First-principles data

| Formula | Symmetry | System | Theory | Remark | Result |
|---|---|---|---|---|---|
| zircon (ZrSiO4) | - | La–vacancy defect pair (La_Zr–V_O), charge -2, spin 1/2, about Cs symmetry, nucleus: O with 1 Si at 1.60 Å, 1 Zr at 2.15 Å and 1 La at 2.39 Å, 2.15 Å from the atom with the most spin | DD-PBE0 on HSE06 geometries | - | isotropic ¹⁷O hyperfine coupling a 6.60 MHz; axial ¹⁷O hyperfine coupling b (A∥ = a + 2b) -1.75 MHz; quadrupole coupling eQVzz/h of ¹⁷O -3.55 MHz; net spin on the atom (in its Voronoi cell) 0.047 electrons |
| PtAl | P213 | free-standing 0.73 nm thick (100) film, 6 atomic layers, both faces Al/Pt-terminated and cut 0.92 Å above the next Al/Pt layer, with 4.2 N atoms/nm² adsorbed in an ordered layer on the top face, 300 K, current along the more conductive in-plane <100> axis | PBEsol on rescaled r2SCAN geometries | not checked against measurements | ballistic conductance per width 3.48 G₀/nm; ballistic conductance per cross-sectional area 0.369 ×10¹⁵ S/m²; ratio to the bulk's ballistic conductance per area 1.77; ratio to the bulk's conductivity (at the same constant relaxation time) 1.48; ratio to the clean film's ballistic conductance (along the same crystal direction) 0.755 |
| amorphous Al2O3 surface with an F coverage of 7.2 nm⁻² | - | ligand transfer F* + Si(CH3)3(NMe2) → NMe2* + SiF(CH3)3, which hands NMe2 to a top Al atom (originally bonded to 2 O and 2 F), periodic surface cell, 1.11 nm² in area | rev-vdW-DF2//r2SCAN+rVV10 | not checked against measurements; one patch of a glass that a learned potential made; the surface is metastable, as it has a lower form | adsorption energy before reaction (negative if bound) -1.12 eV; reaction energy (from the separated reactants to the separated products) -0.09 eV; reaction energy (from the separated reactants to the adsorbed products, before desorption) -0.39 eV; desorption energy of the gaseous product 0.29 eV |
| bare GaAs(110) | - | surface As atom (bonded to 2 Ga, and to O of the adsorbate; 0.1 Å above the adsorbate-free surface's top heavy atom) beside reacted H2O2 (split into H2O (on Ga) and O (on As and Ga)), coverage 0.74 per nm² | PBEsol ΔSCF on r2SCAN+rVV10 geometries | its lab check passed, but had no case like this; other products may be lower | core-level As 3d5/2 binding-energy shift (relative to the substrate's own line) 0.48 eV |
| hafnon (hafnium silicate) | - | F–vacancy defect pair (F_O–V_O), charge 0, spin 1/2, about Cs symmetry, nucleus: Hf with 7 O at 2.08 to 2.27 Å, 2.98 Å from the atom with the most spin | DD-PBE0 on HSE06 geometries | hardly checked against measurements for such a metal; this charge is never the stable one; the orbital term is left out, and may be large; the isotropic part lacks core polarization | isotropic ¹⁷⁷Hf hyperfine coupling a 46.0 MHz; axial ¹⁷⁷Hf hyperfine coupling b (A∥ = a + 2b) 2.67 MHz |
| MgZnO2 (Pmc21) with Nb on 3.12% of the Zn sites (6.6×10²⁰ cm⁻³) | - | ordered alloy, periodic array of neutral dopants, at the undoped r2SCAN lattice, no spin-orbit coupling | r2SCAN | not checked against measurements | shift on doping of the lowest level into which the valence band edge splits (majority spin) -0.082 eV; spectral weight of the lowest level into which the valence band edge splits (majority spin) 32 %; shift on doping of the second-lowest level into which the valence band edge splits (majority spin) 0.031 eV; spectral weight of the second-lowest level into which the valence band edge splits (majority spin) 57 % |
| bilayer of α-In2Se3-type Al2Te3 (fourfold side down) on α-In2Se3-type Al2Te3 (fourfold side up) sliding from AcBbA BaAcB to AcBbA CbBaC stacking | - | anion positions in capital letters, lowest atomic plane first | LDA | not checked against measurements; a change to the β form may be easier than sliding | sliding barrier (out of AcBbA CbBaC stacking) 21.93 meV per unit cell; sliding barrier per area (out of AcBbA CbBaC stacking) 1.555 meV/Å²; sliding barrier (out of AcBbA BaAcB stacking) 17.49 meV per unit cell |
| decomposition of adsorbed Rh(CH2CHCH2)(CO)2 to adsorbed Rh(CO)2 and CH2CHCH2 over the rhodium (211) surface with 1.9 preadsorbed CH2CHCH2 per square nanometer | - | slab area 1.07 × 10⁻¹⁴ cm² per cell | harmonic transition-state theory on rev-vdW-DF2 | this method missed its lab check on clean surfaces' barriers; the layer rearranges into a higher form than its reference, and a lower one may exist; may be too fast, as any rise to the separated fragments isn't counted | log10 of the forward rate constant in s⁻¹ (200 °C) 12.3; log10 of the forward rate constant in s⁻¹ (300 °C) 12.4; log10 of the forward rate constant in s⁻¹ (400 °C) 12.5; log10 of the reaction probability per collision from the gas (300 °C, if the layer doesn't block it) 0.0 |
| cubic RuTi | Pm-3m | Na diffusing by the vacancy mechanism, substitutional on the Ru site, paired with V_Ru | RPBE on r2SCAN geometries | not checked against measurements | solute-vacancy binding energy (positive if they attract) 0.05 eV |
| hexagonal cobalt | P63/mmc | fully relaxed (11-22)[-1-123] shear deformation | PBEsol | - | strain normal to the plane (at 14.9% shear strain) 3.7 %; strain normal to the plane (at 15.8% shear strain) 4.1 %; strain normal to the plane (at 17.5% shear strain) 5.1 % |
| amorphous ternary oxide containing indium and zinc in a mole ratio of 1 to 2 | - | O atom (bonded to 4 In; 2.63 Å from the defect) at an O vacancy holding one H (charge -1; as H on metal; the missing O was bonded to 2 In and 2 Zn; nearest metals Zn at 1.9 Å, In at 2.1 Å, In at 2.3 Å, Zn at 2.7 Å and Zn at 3.2 Å) | LAK on r2SCAN geometries | such values missed their lab check; a learned potential made the glass; it may ionize in a larger cell; metals trap two of the electrons, and in HSE06 such forms are almost never as stable as charge +1 | quadrupole coupling C_Q of ¹⁷O 2.22 MHz |
| wurtzite gallium nitride | - | Be–F defect pair (Be_Ga–F_i), charge 0, atom: F with 1 N at 1.54 Å and 1 Be at 1.62 Å, part of the defect | r2SCAN ΔSCF | such values missed their lab check, which had only other elements | core-level F 1s binding-energy shift (relative to F on N's site at charge +2) -0.68 eV; initial-state part of the F 1s shift (relative to F on N's site at charge +2) -0.45 eV; final-state (screening) part of the F 1s shift (relative to F on N's site at charge +2) -0.23 eV |